Computed values

Q: What does rSCAN give for InAl$_{5}$AsSb$_{5}$ in No. 156 (remark: doubtful: it includes the strain energy of another functional's geometry)?
A: The formation energy is -0.32 eV per atom.

Task: estimate the r2SCAN+SOC result for PbCd$_{2}$SeTe$_{2}$ in No. 156.
Answer: formation energy -0.49 eV per atom

Q: What does vdW-DF-cx give for SiAsS3 in C2/m?
A: The formation energy is -0.49 eV per atom.

Task: estimate the SevenNet-l3i5 (machine-learned potential) result for FeCoNi$_{2}$ in No. 47.
Answer: formation energy -0.08 eV per atom

Task: estimate the HSE06 result for LaFe$_{2}$CoC in No. 123 (remark: doubtful: the cell isn't fully relaxed).
Answer: formation energy 0.25 eV per atom

Q: What does SevenNet-0 (machine-learned potential) give for LaIrZn in No. 189?
A: The formation energy is -0.64 eV per atom.

Q: What does TM give for dichlorodifluoromethane in No. 43 (remark: doubtful: it includes the strain energy of another functional's geometry)?
A: The formation energy is -1.01 eV per atom.

Q: What does HSE06+D3(BJ) give for ZrP$_{2}$O$_{6}$Cl$_{2}$ in No. 164?
A: The formation energy is -2.48 eV per atom.

Q: What does HSE06 give for NaMnAsO4 in I-4?
A: The formation energy is -1.73 eV per atom.

Task: estimate the r2SCAN result for InFeGaF$_{6}$ in No. 5.
Answer: formation energy -2.46 eV per atom

Q: What does LAK give for Sr$_{2}$MnNbO$_{6}$ in No. 87 (remark: doubtful: it includes the strain energy of another functional's geometry)?
A: The formation energy is -2.97 eV per atom.

Q: What does HSE06+D3(BJ) give for Po$_{3}$As$_{2}$ in No. 166 (remark: doubtful: it includes the strain energy of another functional's geometry)?
A: The formation energy is 0.09 eV per atom.

Q: What does vdW-DF give for ZrPd$_{2}$O$_{6}$ in No. 162?
A: The formation energy is -1.55 eV per atom.

Task: estimate the MACE-MPA-0 (machine-learned potential) result for LaAu$_{2}$Sn in No. 166.
Answer: formation energy -0.73 eV per atom

Q: What does r2SCAN+rVV10 give for PbWS2Se2 in P-3m1?
A: The formation energy is -0.16 eV per atom.

Task: estimate the HSE06 result for Hf6NiPt in Pm-3.
Answer: formation energy -0.23 eV per atom

Task: estimate the HSE06 result for RuPdSi$_{4}$ in No. 166 (remark: doubtful: it includes the strain energy of another functional's geometry).
Answer: formation energy -0.33 eV per atom

Task: estimate the r2SCAN+rVV10 result for Sn$_{5}$STe$_{4}$ in No. 44 (remark: doubtful: it includes the strain energy of another functional's geometry).
Answer: formation energy -0.30 eV per atom

Q: What does TPSS give for RhIn in No. 12 (remark: doubtful: it includes the strain energy of another functional's geometry)?
A: The formation energy is -0.32 eV per atom.

Task: estimate the LDA result for Cr$_{4}$AlGa in No. 65.
Answer: formation energy -0.10 eV per atom

Task: estimate the PET-OMat-S (machine-learned potential) result for Fe$_{2}$Cu$_{4}$SeS$_{3}$ in No. 8.
Answer: formation energy -0.15 eV per atom

Task: estimate the rVV10 result for C$_{28}$H$_{10}$F$_{8}$Te$_{4}$ in No. 14.
Answer: formation energy -0.21 eV per atom

Task: estimate the r2SCAN+rVV10 result for Sn$_{2}$W$_{2}$S$_{3}$Se$_{5}$ in No. 156.
Answer: formation energy -0.37 eV per atom

Q: What does PET-OMAD-S+D3(BJ) (machine-learned potential) give for Cd$_{3}$Be$_{2}$Se$_{4}$Te in No. 160?
A: The formation energy is -0.39 eV per atom.

Q: What does OFR2 give for dimolybdenum carbide in No. 62?
A: The formation energy is -0.17 eV per atom.
In experiments on Mo2C (phase not stated), the formation enthalpy is -45.56 kJ/mol (298 K).

Task: estimate the LDA result for niobium disulfide in No. 205.
Answer: formation energy -0.79 eV per atom
In experiments on NbS2 (phase not stated), the formation enthalpy is -356 kJ/mol, or -1.23 eV/atom (298.15 K).

Task: estimate the GAM result for Y3Co2Zn in P4/mmm.
Answer: formation energy -0.03 eV per atom

Task: estimate the PBEsol result for Ge$_{3}$SeTe$_{2}$ in No. 156.
Answer: formation energy -0.14 eV per atom

Q: What does RPA@r2SCAN give for Ga3AlN2As2 in Pm?
A: The formation energy is -0.39 eV per atom.

Task: estimate the mBEEF result for YZn$_{2}$Ga in No. 63 (remark: doubtful: it includes the strain energy of another functional's geometry).
Answer: formation energy -0.53 eV per atom

Q: What does RPA@r2SCAN give for lithium phosphate in No. 215?
A: The formation energy is -2.56 eV per atom.
Measurements on Li3PO4 (phase not stated) find a formation enthalpy of -2095.8 kJ/mol (298.15 K).

Task: estimate the SCAN result for PbLa$_{2}$Se$_{3}$ in No. 164 (remark: doubtful: it includes the strain energy of another functional's geometry).
Answer: formation energy -1.62 eV per atom